AuRb3Sn4 (space group Pmmn), (100) slab, 17.7-Å-thick slab by PBEsol → surface energy 0.3 J/m²
Ni2As (space group Fm-3m), (111) surface, 6.2 Å film by PBEsol → surface energy 0.6 J/m²
AsAuTe (space group C2/m), (001) slab, 13.1-Å-thick slab by PBEsol → surface energy 0.3 J/m²
AuCsSe3 (space group C2/c), (001) slab, 10.6-Å-thick slab by HSE06 → surface energy 0.1 J/m²
Pd4PtTa2 (space group C2/m), (001) slab, 12.6-Å-thick slab by HSE06 (remark: doubtful: it includes the strain energy of another functional's geometry) → surface energy 2.5 J/m²
OSiZr3 (space group Cmcm), (100) slab, 5.2-Å-thick slab by r²SCAN → surface energy 2.0 J/m²
scandium(III) sulfide (Sc2S3) (space group Fddd), (001) slab, 10.9-Å-thick slab by r2SCAN+D3(BJ) → surface energy 0.8 J/m²
Zr6Al2P (space group P-62m), (10-10) surface, 19.5 Å film by MS-B86bl (remark: doubtful: it includes the strain energy of another functional's geometry) → surface energy 1.9 J/m²